| crystal | symmetry | method | volume [Å³ per atom] |
|---|---|---|---|
| PbCdCu2S3Te | Cm | HISS | 23.9 |